compound & symmetry & theory & remark & ΔH$_{mix}$ relative to Y$_2$CoPtC (P4/mmm) and Y$_2$CoPtB (P4/mmm) [meV atom⁻¹] \\
\hline
Y4Co2Pt2BC & I4/mmm & r2SCAN & doubtful: the cell and its end members may not have kept one structure & 2.331 \\